AlH3(CO) → AlH2(CO) + H (gas phase) by PBE0-D3(BJ)//ωB97X-D3(BJ) (remark: not checked against measurements) → bond dissociation energy at 0 K 2.92 eV
(0001) face of bare ruthenium, ordered monolayer of the sulfonic acid C12H26O3S (R-SO3H → RSO3* + ½ H2, R = dodecyl), packing density 3.97 molecules/nm², 1 per supercell by r²SCAN+rVV10 on rev-vdW-DF2 geometries (remark: this kind of calculation missed its lab check; such changes were mostly too negative) → work function shift ΔΦ on coating -2.87 eV
SiCl4 adsorbed on GaN(0001) with OH on 3/4 of the top Ga atoms and H2O on the remaining 1/4, molecularly adsorbed at 0.95 per nm² by r²SCAN+rVV10 (remark: partly dissociated, with a bond stretched by over 18%; the slab has an unscreened polarization field; the surface is metastable, as it has a lower form; at best metastable, as a reacted form is lower in r2SCAN+rVV10; a bond of the surface opens) → adsorption-induced deformation energy of the surface 2.97 eV, molecular deformation energy on adsorption 4.06 eV, adsorbate-surface interaction energy E_int at the adsorbed geometry -7.79 eV, nonlocal dispersion contribution to the adsorption energy -0.47 eV, adsorption ΔZPE 0.03 eV, maximum harmonic frequency of the adsorbate 1032 cm⁻¹
the reaction CF3CHO* → CF3CO* + H* on Rh(111) by rev-vdW-DF2 (remark: not checked against measurements) → reaction energy E_rxn, non-interacting separate adsorbates -0.45 eV
adsorbed F atom on an isolated single layer of 2D arsenic in the buckled honeycomb phase by r²SCAN+rVV10 (remark: such values missed their lab check) → acceptor ionization energy (0/-) 1.12 eV, (0/-) CTL below the CBM 0.80 eV, vacuum-referenced (0/-1) charge transition level -4.55 eV
low-density amorphous InGaZnO4 (4.75 g/cm³), In atom (bonded to 4 O and 1 H; to 5 O without the defect; 2.14 Å from the defect) at an O vacancy holding one H (charge +1; as H on metal; the missing O was bonded to 3 In; nearest metals In at 1.9 Å, In at 2.1 Å, In at 2.1 Å, Zn at 3.2 Å and Zn at 3.4 Å) by LAK on r²SCAN geometries (remark: such values missed their lab check, which had only other elements; a learned potential made the glass) → ¹¹⁵In C_Q 316 MHz
gas-phase dissociation PPhCl2⁺ → PPhCl⁺ + Cl by ωB97M-V//ωB97X-D3(BJ) (remark: not checked against measurements) → D(0 K) 2.09 eV
α-Al2O3 (R-3c), Ni_i center by DD-RSH-CAM (remark: a lower state may be missing; less sure for a partly filled d or f shell; a charge may not be stable; the carriers may be the host's own; the host's gap may be too wide; this method missed its lab check) → (4+/3+) CTL above the VBM 0.21 eV, (4+/3+) CTL below the CBM 9.77 eV
clean (111) surface of copper, I atom (bonded to 3 Cu of the surface; one of 2 alike) of intact adsorbed SiH2I2, areal coverage of 1.14 per square nanometer by PBEsol ΔSCF on r²SCAN+rVV10 geometries (remark: not checked against measurements; partly dissociated, with a bond stretched by over 18%; at best metastable, as a reacted form is lower) → chemical shift of the iodine 3d5/2 binding energy relative to iodine bonded to silicon in SiH2I2 vapour, corrected by adding the work function of the adsorbate-free surface -2.02 eV
SH⁻ formation from Ga(SH)3 by gas-phase DEA with loss of neutral Ga(SH)2 by ωB97M-V//ωB97X-D3(BJ) (remark: not checked against measurements) → thermochemical threshold Eth(0 K) 1.18 eV
the Σ3 (112)[1-10] symmetric tilt grain boundary in bcc Ta by PBEsol (remark: the same calculation in r2SCAN missed its lab check) → interfacial energy of the grain boundary 0.272 J/m^2
aqueous conversion of [CeF(OH)(H2O)6]²⁺ (square antiprismatic, singlet) to [CeF(OH)(H2O)7]²⁺ (tricapped trigonal prismatic, singlet), equation balanced using liquid H2O by LC-ωPBE-D3(BJ)/SMD//B3LYP-D4 with no outer waters (remark: not checked against measurements) → standard ΔG at 25 °C 21.6 kJ mol⁻¹
InP, In_i center, charge +2, spin 1/2, about Td symmetry, nucleus: P with 4 In at 2.52 to 2.57 Å, 4.96 Å from the atom with the most spin, mean of 12 alike by PBEsol on HSE06 geometries → atomic spin population (Voronoi partitioning) 0.003 electrons
Si(100)-(2×1), with one H on each dimer atom, carrying the product of MoO2Br2 → MoOBr2(H)* + O* (with what it took from the surface in brackets), reaction MoHOBr2* + H2 → MoH2Br2(OH)*, at a gas pressure of 10 Pa, in a 1.18 nm² simulation cell by transition-state theory on optB88-vdW//r²SCAN+rVV10 (remark: not checked against measurements; a higher saddle may lie on the way; the product can fall back, so it assumes a further step that takes 1 s; with estimated vibrations) → log10(net TOF / s⁻¹) at 150 °C, without competing reactions -20.0, log10(net TOF / s⁻¹) at 250 °C, without competing reactions -18.4, log10(net TOF / s⁻¹) at 350 °C, without competing reactions -17.3, log10(net TOF / s⁻¹) at 450 °C, without competing reactions -16.5
ClF3 adsorbed on TiN(111), with a full layer of NH in the places of the next N, coverage 1.08 per nm², reacted: split into F2Cl (on Ti) and F (on Ti), 1 Cl-F bond opened by r²SCAN+rVV10 (remark: an idealized termination) → nonlocal dispersion contribution to the adsorption energy -0.11 eV
the gas-phase reaction Ga(OEt)3 → GaH(OEt)2 + MeCHO by r²SCAN-D4//PBE0-D3(BJ) (remark: not checked against measurements) → reaction enthalpy at 298 K 103.4 kJ mol⁻¹
the gas-phase reaction Rh(C5Me5)(CO)2 → Rh(C5Me5)(CO) + CO by a collision-limit estimate on r²SCAN-D4//PBE0-D3(BJ) (remark: not checked against measurements; the program warned about an electronic state; a ground state's spin is unsure) → log10 of an upper bound on the high-pressure rate constant in s⁻¹ at 200 °C -9.0, log10 of an upper bound on the high-pressure rate constant in s⁻¹ at 300 °C -4.3, log10 of an upper bound on the high-pressure rate constant in s⁻¹ at 400 °C -0.9
aqueous SiH2(SiH3)-SiH3 + H3O⁺ reaction (acid hydrolysis of the Si–Si bond in a cluster model of silicon), 1 M etchant, +3 explicit H2O, direct reaction, no adduct formed by ωB97M-V/C-PCM//B3LYP-D4 (remark: this method missed its lab check; probably too high, as the hydronium must stay beside the bond) → largest free energy barrier at 25 °C measured from the reactants or any preceding minimum 185.3 kJ mol⁻¹, common logarithm of the transition-state theory (TST) rate per bond per second in 1 molar etchant at 25 °C -19.7
gas-phase dissociative electron attachment e⁻ + WO2(NMe2)2 → WO2(NMe2)⁻ + NMe2 by r²SCAN-D4//ωB97X-D3(BJ) (remark: not checked against measurements) → thermochemical threshold Eth(0 K) 2.16 eV
tetragonal rutile SnO2, N_O center, charge +1, spin 1, about Cs symmetry, nucleus: Sn with 6 O at 2.06 to 2.08 Å, 3.6 Å from the atom with the most spin by PBEsol on HSE06 geometries (remark: this charge is never the stable one) → atomic spin population (Voronoi partitioning) -0.001 electrons
first transition state in the aqueous cleavage of the Si-O bond of Si(C2H5)(OH)2-OSiH3 (a cluster model of a low-k film or a silane's monolayer) by water, 3 further explicit waters, in pure water, associative path; at this point: Si-O forms and 2 H transfers by ωB97M-V/SMD//B3LYP-D4 → WBI of the Si–O bond to the leaving group 0.54, IAO-derived charge of the silicon center 1.75 e, intrinsic atomic orbital (IAO) charge of the departing oxygen -1.04 e, Si-O Wiberg bond order (forming bond) 0.48
amorphous Al2O3 on the (001) surface of SnO, Sn atom (bonded to 4 O at 2.13 to 2.23 Å and 1 Al at 2.96 Å; 1.9 Å into the SnO from the interface) in a stack by HSE06 on HSE06+D3(BJ) geometries (remark: one small model of the interface) → q_Sn (IAO, ground state) 1.02 e
amorphous Ga-Zn oxide (Ga:Zn = 2:1), Ga atom (bonded to 4 O; 3.56 Å from the defect) at an O vacancy holding one H (charge -1; as H on metal; the missing O was bonded to 3 Ga; nearest metals Ga at 1.4 Å, Ga at 1.6 Å, Ga at 2.2 Å, Ga at 3.4 Å and Zn at 3.4 Å) by r²SCAN (remark: not checked against measurements; a learned potential made the glass; metals trap two of the electrons, and in HSE06 such forms are almost never as stable as charge +1; without the cell's charged background, about 0.2 eV higher per unit of positive charge; with the core hole its sign may differ) → Ga 1s binding energy shift without final-state effects, relative to the Ga average in the defect-free film -0.30 eV, defect-induced initial-state shift in the Ga 1s binding energy of the same atom -0.12 eV
interface between SiO2 and Si(110), Si dangling bond (backed by three Si, a centre of the Pb family) with added F near the interface, 0.8 Å from interface 2 on the Si side by HSE06 (remark: one site in one model; the site was built around H, so may be tight; a lower structure may be missing; not checked against measurements) → binding energy of F relative to a free F atom (positive if bound), charge state 0 before and after binding 5.35 eV, binding energy relative to an isolated F atom with the Fermi level at the Si valence band maximum (positive = bound) 5.18 eV, F detachment energy to a free atom (electron chemical potential at Si midgap, positive if bound) 5.35 eV, binding energy Eb with respect to a free F atom (EF at the Si CBM, Eb > 0 if bound) 5.35 eV
non-crystalline In–Ga–Zn oxide with [In]:[Ga]:[Zn] = 1:3:6, O atom (bonded to 1 In, 1 Ga and 1 Zn at 1.86 to 2.15 Å), defect-free quenched configuration #1 by LAK on r²SCAN geometries (remark: such values missed their lab check; a learned potential made the glass) → ¹⁷O NMR quadrupolar coupling parameter C_Q 3.72 MHz
an extra Cu atom in amorphous GeSe2, charge -1, Fermi level at mid-gap, mean over cells' lowest sites by r²SCAN+rVV10 on r²SCAN geometries (remark: not checked against measurements; a learned potential made the glass; the guest binds to a flaw of the glass in some cells) → solution energy with bulk copper as the reference state 0.01 eV, solution energy referenced to the isolated Cu atom -4.12 eV
WN (Pm-3m) by r²SCAN → clamped-ion B under isotropic strain 372 GPa
non-crystalline In–Ga–Zn oxide with [In]:[Ga]:[Zn] = 5:1:6, Zn atom (bonded to 5 O at 1.98 to 2.25 Å), defect-free quenched configuration #1 by r²SCAN (remark: such values missed their lab check; a learned potential made the glass; the sign means little, as η is near 1) → nuclear quadrupole coupling constant C_Q of ⁶⁷Zn 13.0 MHz, ηQ 0.93
gaseous BH, name: boron monohydride by binary-encounter-Bethe (BEB) theory on Hartree-Fock orbitals with an ωB97M-V threshold (remark: not checked against measurements) → total electron ionization cross section at 10 eV 0.0439 Å², total electron ionization cross section at 12 eV 0.402 Å², total electron ionization cross section at 15 eV 0.882 Å², total electron ionization cross section at 20 eV 1.53 Å², total electron ionization cross section at 30 eV 2.38 Å², total electron ionization cross section at 50 eV 2.86 Å²
BaTiO3 in its perovskite form, (110) film at +2% biaxial strain, space group Cm, pseudocubic axes a ≤ b, single domain at 0 K and fixed strain by r²SCAN+rVV10 with PBEsol's Born charges and ε∞ (remark: this method missed its lab check; the cell is polar, so this may be a frozen ferroelectric's response; r2SCAN+rVV10 missed a lab check of how strain shifts anatase's soft mode) → out-of-plane induced polarization at 1 MV/cm (softer sense) 3.60 μC/cm2, dielectric energy storage density under 1 MV/cm perpendicular to the film for the softer field sign 1.80 J/cm³
cubic C (Fd-3m), migration of the K interstitial, path: the lowest for long-range travel, charge +1 by r²SCAN (remark: this method missed its lab check) → lowest principal value of the migration dipole tensor, P_saddle − ⟨P_ground⟩ with the ground state averaged over its orientations (positive when it dilates the lattice) -31.0 eV, intermediate principal value of the saddle-point elastic dipole tensor relative to the orientation-averaged ground state (positive = expansive) -26.6 eV, largest principal value of the saddle-point elastic dipole tensor relative to the orientationally averaged ground-state dipole tensor (positive for lattice expansion) 73.4 eV
one Ti atom on free-standing monolayer h-BN with a six-atom hole (one ring) whose 6 rim atoms each carry one H by r²SCAN+rVV10 (remark: this method missed its lab check; an electronic state is unsure) → energy of the transition state for crossing the sheet, with the free atom as zero -0.26 eV, energy of the penetration transition state referenced to bulk Ti 4.62 eV, energy at the through-sheet saddle point with respect to an adatom on the defect-free sheet 0.58 eV